- orthorhombic Rb2Cu2SSe in Amm2: MACE-MPA-0+D3(BJ) (machine-learned potential) (remark: without LO-TO splitting) highest zone-center phonon 402 cm⁻¹
- InAlP2 in I-42d: DFT (r2SCAN) (remark: without LO-TO splitting) highest zone-center phonon 439 cm⁻¹
- rhombohedral SrLi4P2 in R-3m: DFT (PBEsol) (remark: without LO-TO splitting) highest zone-center phonon 457 cm⁻¹
- cubic La4O in Pm-3m, (110) plane strained biaxially by -2.4%: hybrid DFT (HSE06) (remark: without LO-TO splitting) highest zone-center phonon 271 cm⁻¹
- rhombohedral Ga2PbBr6 in R3, (0001) plane strained biaxially by -4.5%: SevenNet-0+D3(BJ) (machine-learned potential) (remark: without LO-TO splitting) highest zone-center phonon 267 cm⁻¹
- Pt3Al in Pm-3m, +1.6% biaxial strain in the (110) plane: DFT (PBEsol) (remark: without LO-TO splitting) highest zone-center phonon 219 cm⁻¹
- orthorhombic LiSb3O4Cl2 in Amm2: DFT (PBEsol) (remark: without LO-TO splitting) highest zone-center phonon 560 cm⁻¹
- cubic LuIr4Au in F-43m: hybrid DFT (HSE06) (remark: without LO-TO splitting) highest zone-center phonon 244 cm⁻¹
- GaAl5PAs5 in P3m1: DFT (PBEsol) (remark: without LO-TO splitting) highest zone-center phonon 433 cm⁻¹
- rhombohedral SrZnO2 in R-3m, (10-10) plane strained biaxially by +1%: DFT (PBEsol) (remark: without LO-TO splitting) highest zone-center phonon 747 cm⁻¹
- orthorhombic BaCaCuAg in Amm2: PET-OMAD-S (machine-learned potential) (remark: without LO-TO splitting) highest zone-center phonon 155 cm⁻¹
- hcp Ru in P6_3/mmc, uniaxial [0001] strain of +1.5%: DFT (PBEsol) (remark: without LO-TO splitting) highest zone-center phonon 245 cm⁻¹